amorphous InGaZnO4, Ga atom (bonded to 4 O; 3.59 Å from the defect) at interstitial H (charge +1; as a hydroxyl; nearest metals Zn at 2.4 Å, Zn at 2.5 Å, Zn at 2.5 Å, In at 2.7 Å and Ga at 2.9 Å) by HSE06 on r²SCAN geometries (remark: such values missed their lab check; a learned potential made the glass; the sign means little, as η is near 1) → gallium-71 quadrupolar coupling C_Q -17.6 MHz